We ran r²SCAN ΔSCF on r²SCAN+rVV10 geometries on a Si atom (bonded to 3 Cl and Si; one of 2 alike) of intact adsorbed Si2Cl6 on bare, unpassivated (10-10) AlN (adsorbed at an areal density of 1.08/nm²) (remark: not checked against measurements; at best metastable, as a reacted form is lower; less sure, as electrons probably drifted into a level that the hole pulls down) and found that its ΔBE(Si 2p3/2) vs. Si bonded to 3 Cl and Si in Si2Cl6(g) is -0.41 eV and its final-state contribution to the Si 2p3/2 core-level shift relative to Si bonded to 3 Cl and Si in gas-phase Si2Cl6 is -1.38 eV.
We ran HSE06 ΔSCF on r²SCAN+rVV10 geometries on a Si atom (in SiH2; bonded to 2 H, and to N and Si of the surface) of reacted Si2H6 (split into SiH2 (on N and Si), H (on Si) and SiH3 (on N and Si)) on pristine β-Si3N4(0001) (adsorbed at an areal density of 0.67/nm²) (remark: not checked against measurements; the surface is metastable, as it has a lower form; other products may be lower) and found that its ΔBE(Si 2p3/2) vs. Si bonded to 3 H and Si in Si2H6(g) is -0.32 eV.
When a Si atom (bonded to H and 3 C) of intact adsorbed SiHMe3 on non-crystalline HfO2 carrying 6.7 fluorine atoms per nm² of surface (adsorbed at an areal density of 0.84/nm²) is calculated with HSE06 ΔSCF on r²SCAN+rVV10 geometries (remark: not checked against measurements; one small patch, and a learned potential made the glass; the surface is metastable, as it has a lower form), the core-level Si 2p3/2 binding-energy shift (relative to Si bonded to H and 3 C in gaseous SiHMe3) is 0.44 eV.
When a Si atom (in C6H14NSi; bonded to N, and to 3 Pd of the surface) of reacted SiH3(NiPr2) (split into C6H14NSi (on Pd) and 3 × H (on Pd)) on pristine palladium (111) substrate (adsorbed at an areal density of 0.95/nm²) is calculated with PBEsol ΔSCF on r²SCAN+rVV10 geometries (remark: not checked against measurements; other products may be lower), the ΔBE(Si 2p3/2) vs. Si bonded to 3 H and N in SiH3(NiPr2)(g) (adsorbate-free surface work function added) is -1.20 eV.
We ran PBEsol ΔSCF on r²SCAN+rVV10 geometries on a Si atom (bonded to 2 C and 2 Cl) of intact adsorbed SiMe2Cl2 on pristine iridium (111) substrate (adsorbed at an areal density of 0.98/nm²) (remark: not checked against measurements; at best metastable, as a reacted form is lower) and found that its core-level Si 2p3/2 binding-energy shift (relative to Si bonded to 2 C and 2 Cl in gaseous SiMe2Cl2, after adding the adsorbate-free surface's work function) is -0.82 eV.
When a Si atom (bonded to 2 Cl) of gaseous silicon dichloride (SiCl2) (free molecule) is calculated with all-electron r²SCAN ΔSCF on r²SCAN+rVV10 geometries, the Si 2p3/2 binding energy shift relative to Si bonded to 4 H in gas-phase SiH4 is 1.93 eV.
We ran PBEsol ΔSCF on r²SCAN+rVV10 geometries on a Si atom (in C3H9O4Si; bonded to 2 O and C, and to O of the surface) of the adsorbed product of the step O-SiHMe(OEt)* + O3 → O-SiMe(OEt)(OOOH)* (earlier: SiHMe(OEt)2 binds at O-H and loses OEt as EtOH) on silanol-terminated SiO2 (α-cristobalite, (101) face) with 4.9 single ≡Si–OH sites per nm² (adsorbed at an areal density of 0.61/nm²) (remark: not checked against measurements; the product may have lower forms) and found that its core-level Si 2p3/2 binding-energy shift (relative to Si bonded to H, 2 O and C in gaseous SiHMe(OEt)2) is 1.07 eV.
We ran r²SCAN ΔSCF on r²SCAN+rVV10 geometries on a Si atom (bonded to 4 Cl, and to O of the surface) of intact adsorbed SiCl4 on hydroxylated anatase TiO2(001), with 4.7 terminal OH per nm² (coverage 0.78 per nm²) (remark: not checked against measurements; the real surface's full reconstruction is left out) and found that its Si 2p3/2 binding energy shift relative to Si bonded to 4 Cl in gas-phase SiCl4 is -1.41 eV, its Si 2p3/2 CLS in the initial-state approximation, relative to Si bonded to 4 Cl in an isolated SiCl4 molecule is -0.06 eV and its screening contribution to the Si 2p3/2 binding energy shift with respect to Si bound to 4 Cl atoms in gaseous SiCl4 is -1.35 eV.
When a Si atom (bonded to 4 O, and to O of the surface) of intact adsorbed Si(OEt)4 on ZrO2(-111) (monoclinic, hydroxylated, bridging OH at 4.5 nm⁻²) (adsorbed at an areal density of 0.75/nm²) is calculated with PBEsol ΔSCF on r²SCAN+rVV10 geometries (remark: not checked against measurements; a bond of the surface opens), the core-level Si 2p3/2 binding-energy shift (relative to Si bonded to 4 O in gaseous Si(OEt)4) is 0.05 eV.
When a Si atom (in H8NSi3; bonded to 4 H and N) of reacted trisilylamine (split into H8NSi3 (on O and Zn) and H (on Zn)) on ZnO(0001) (wurtzite, hydroxylated, 5.6 bridging OH/nm²) (adsorbed at an areal density of 0.92/nm²) is calculated with HSE06 ΔSCF on r²SCAN+rVV10 geometries (remark: not checked against measurements; the slab has an unscreened polarization field; other products may be lower), the Si 2p3/2 BE shift from the gas-phase SiH3(NSi2H6) value for Si with bonds to 3 H and N is -3.04 eV.
We ran HSE06 ΔSCF on r²SCAN+rVV10 geometries on a Si atom (in H5Si2; bonded to 2 H and Si, and to O of the surface) of reacted Si2H6 (split into H5Si2 (on O) and H (on Ga)) on pristine β-Ga2O3(010) (adsorbed at an areal density of 0.73/nm²) (remark: not checked against measurements; the surface is metastable, as it has a lower form; other products may be lower) and found that its ΔBE(Si 2p3/2) vs. Si bonded to 3 H and Si in Si2H6(g) is 0.62 eV.
We ran r²SCAN ΔSCF on r²SCAN+rVV10 geometries on a Si atom (in SiH3; bonded to 3 H, and to Cl of the surface) of reacted Si2H6 (split into SiH3 (on Si) and ClH3Si (with Cl from the slab, with no bond to the surface)) on Cl-capped Si(111) with Cl bonded 1:1 to the top-layer Si atoms (adsorbed at an areal density of 0.87/nm²) (remark: not checked against measurements; other products may be lower) and found that its ΔBE(Si 2p3/2) vs. Si bonded to 3 H and Si in Si2H6(g) is 0.44 eV, its Si 2p3/2 BE shift due to initial-state effects (ref. Si bound to 3 H and Si in Si2H6 vapour) is 1.24 eV and its final-state contribution to the Si 2p3/2 core-level shift relative to Si bonded to 3 H and Si in gas-phase Si2H6 is -0.80 eV.